Simulation summary

Formula  Symmetry  Case  Theory  Cell volume per atom [A^3/atom]
Au2 Co2 Mo1  P-3m1  -  EAM (force field)  14.7
Pb3 S2 Se3 Sn2  R3m  biaxial ε∥ = -0.5%, (11-20) plane  PBEsol  26.3
weberite strontium pyroantimonate  -  -  r2SCAN  13.6
MgZnP  C2/m  -  r2SCAN0  18.4
Ge4 Mn1 Ni3 Y2  C222  -  PET-OMat-S (machine-learned potential)  16.3
Al1 C2 Hf4 Zn1  P-6m2  -  SevenNet-0 (machine-learned potential)  16.8
Mg1 S2 Sc1  R-3m  -  PBEsol  17.2
CaHfO3  Cmcm  -  HISS+SOC  12.4
As4 Ge1 Mg2 Pb1  I-4  -  HSE06  26.9
Sn1 Sr4 Te5  I4/mmm  -  PBEsol  35.2
In1 Zn2 Zr1  P4/mmm  -  PET-OMAD-S (machine-learned potential)  17.7
In4 S1 Se5  Pm  -  HSE06  27.8